First-principles data

Mg at the (10-11)[1-210] symmetric tilt grain boundary in hcp Ru, one solute atom per 0.66 nm² / RPBE (remark: the same calculation in r2SCAN missed its lab check) / energy change on moving the solute from a substitutional site in bulk Ru to the most stable segregation site -0.30 eV